First-principles data

With HSE06 hybrid DFT, we obtain for the (01-12) surface of MnSiF6 (R-3) (ending in F over 2 F, from the bulk band edges) a conduction band minimum below the vacuum level of 2.32 eV.
With HSE06 hybrid DFT, we obtain for an AgBS$_2$(13$\bar{1}$) slab (C2/c) (S termination above B, from the bulk band edges) a conduction band minimum below the vacuum level of 3.34 eV.
Calculations on an Er$_3$CuSnS$_7$(10$\bar{1}$0) slab (P6$_3$) (half a plane of Cu termination above S, from the bulk band edges) with r2SCAN meta-GGA (remark: 4f levels left out) yield a conduction band minimum below the vacuum level of 4.25 eV.
Calculations on a MgTiIrAl(100) slab (F$\bar{4}$3m) (half a plane of TiAl termination above MgIr, from the bulk band edges) with HSE06 hybrid DFT yield a conduction band minimum below the vacuum level of 2.31 eV.
Calculations on a ZrCuSiAs-type LaMnAsO(101) slab (P4/nmm) (La termination above MnO, from the bulk band edges) with r2SCAN meta-GGA yield a conduction band minimum below the vacuum level of 1.68 eV.
With HSE06 hybrid DFT, we obtain for the (11-1) surface of YMoO4 (C2/c) (ending in half a plane of O over Mo, from the bulk band edges) a conduction band minimum below the vacuum level of 5.43 eV.
Calculations on a zinc-blende aluminium arsenide(100) slab (half a plane of Al termination above As, from the bulk band edges) with HSE06 hybrid DFT yield a conduction band minimum below the vacuum level of 3.60 eV. As measured, AlAs (F-43m) has an electron affinity of 3.5 eV (300 K).
With r2SCAN+U, we obtain for a fresnoite-type Rb$_2$V$_3$O$_8$(100) slab (O termination above Rb, from the bulk band edges) a conduction band minimum below the vacuum level of 3.42 eV.
With HSE06 hybrid DFT, we obtain for a C$_6$H$_2$Cl$_4$InN$_2$S$_4$(001) slab (Cmcm) (0.5 Cl (out of S$_2$Cl) termination above half a plane of InCl$_2$, N, S$_2$Cl$_{0.5}$ (out of S$_2$Cl), 2 C, C$_2$H$_2$, 2 C and S$_2$Cl, from the bulk band edges) a conduction band minimum below the vacuum level of 5.99 eV.
Calculations on an AlVW$_2$O$_8$(010) slab (P2/c) (4 O termination above AlV, from the bulk band edges) with r2SCAN+U yield a conduction band minimum below the vacuum level of 3.60 eV.
Calculations on a SrIrO$_4$(010) slab (C2/c) (SrO$_2$ termination above Ir, from the bulk band edges) with r2SCAN meta-GGA yield a conduction band minimum below the vacuum level of 3.57 eV.
Calculations on the (110) surface plane of zinc diphosphide (ZnP$_2$) (Pna2$_1$) (Zn termination above ZnP$_2$, from the bulk band edges) with HSE06 hybrid DFT yield a conduction band minimum below the vacuum level of 3.24 eV.